CuAlC2O6 in R-3, -1.5% biaxial strain in the (0001) plane by r2SCAN -> strain energy 3.896 meV atom⁻¹, mean in-plane stress (negative in compression) -4.626 GPa
monoclinic Hf2ZrMoC4 in C2/m, applied [100]–[010] shear of +3% by PBE -> near-Fermi-level density of states (DOS, window half-width ≈ 0.2 eV) 0.361 states/eV per atom, strain energy 7.039 meV atom⁻¹, shear stress component 6.272 GPa
SrBr2 in Fm-3m, on the lattice of SrCl2 by PBEsol -> calculated electronic band gap 4.06 eV
In4Te in P-421c by PBEsol -> mean atomic volume 27.3 Å³/atom